Formula & Space group & System & Method & Remark & Result \\
\hline
RbTlCuAuI₄ & C2 & -0.5% [100] uniaxial strain & DFT-PBEsol & without LO-TO splitting & highest Γ-point phonon frequency 248 cm-1 \\
V₂Al & I4/mmm & - & DFT-PBEsol & - & Debye temperature (elastic) 598.3 K \\
Mg₂Zn₂S₃Te & Amm2 & -3.6% [010] uniaxial strain & DFT (LDA) & - & mean atomic volume 22.1 Å3/atom \\
SrAg₂GaGe & I4mm & - & r2SCAN+D3(BJ)-ATM & - & mean atomic volume 21.3 Å3/atom \\
W₂IrPt & Cmmm & - & DFT-PBEsol & - & energy difference ΔE with respect to the Pmm2 phase 55.75 meV per atom; VRH Poisson's ratio 0.265; polycrystalline P-wave velocity 5.354 km/s; aggregate shear-wave velocity VS 3.030 km/s; Debye temperature (elastic) 407.9 K \\
CaZrIr₂ & P4/mmm & -1.5% isotropic strain within the (001) plane & DFT-PBEsol & doubtful & electronic density of states near the Fermi level (within about 0.2 eV) 0.352 states/eV per atom; ⟨vF⟩ 6.412 10⁵ m/s \\
La₂AgAu & R3̄m & - & DFT-HSE06 & - & mean atomic volume 31.2 Å3/atom \\
LuScCu2O4 & P-3m1 & - & DFT-PBEsol & - & incompressibility 140 GPa \\
HfPd₃Zn₂ & P4/mmm & with the lattice vectors of NbPd₃Zn₂ & DFT-HSE06 & - & electronic density of states near the Fermi level (within about 0.2 eV) 0.312 states/eV per atom \\
In₂AlGaSe₄ & P1 & +0.8% isotropic strain within the (001) plane & DFT-r2SCAN & - & mean atomic volume 28.2 Å3/atom \\
Hf₅Ru₃ & P4/mmm & - & DFT-r2SCAN & - & mass density 13.79 g/cc; average nearest-neighbour interatomic distance 2.798 Å; length of lattice vector a 3.241 Å; c 13.71 Å; avg. 1NN shell distance (Hf site) 3.054 Å \\
In₅GaAs₂Sb₄ & C2 & +4.5% isotropic strain within the (001) plane & DFT-r2SCAN & - & minimum optical phonon frequency ω_min at the Γ point (imaginary modes negative) 45.40 cm-1 \\